1. In2GaAl2P5 (Cm), neutral Al interstitial, 30-atom cell, from the pure elements: DFT (PBE) (remark: doubtful: it includes the strain energy of another functional's geometry) E_form 3.52 eV